Simulation summary

NbW (space group Cmmm, no. 65) | PBE | electronic density of states near the Fermi level (within about 0.2 eV): 0.660 states/eV per atom | average Fermi velocity: 7.143 10⁵ m/s | isotropic shear modulus μ (Hill approximation): 78.02 GPa | Hill-averaged Young's modulus: 210.7 GPa
AuTlAsCl (space group P3m1), at 1 GPa | rev-vdW-DF2 | electronic density of states near the Fermi level (within about 0.2 eV): 0.606 states/eV per atom
Au2AgIn2 (space group P3m1, no. 156), under an applied pressure of 6 GPa | PBE+D3(BJ) | electronic density of states near the Fermi level (within about 0.2 eV): 0.347 states/eV per atom
Ag (space group R-3m), +3% uniaxial strain along [1-100] | rSCAN | electronic density of states near the Fermi level (within about 0.2 eV): 0.269 states/eV per atom | average Fermi velocity: 13.89 10⁵ m/s
PtSn4 (space group Ccce, no. 68) | rVV10 | electronic density of states near the Fermi level (within about 0.2 eV): 0.340 states/eV per atom
PtGe (space group Pnma, no. 62), at the lattice parameters of NiGe | r2SCAN | electronic density of states near the Fermi level (within about 0.2 eV): 0.182 states/eV per atom
Co2PdPtCu4 (space group P4mm, no. 99), under an applied pressure of 10 GPa | WC | electronic density of states near the Fermi level (within about 0.2 eV): 0.701 states/eV per atom | spin polarization ratio near the Fermi energy: -47.39 % | maximum site-projected spin moment: 1.695 μB
WNbS2Se2 (space group P3m1, no. 156) | LDA+SOC | electronic density of states near the Fermi level (within about 0.2 eV): 0.471 states/eV per atom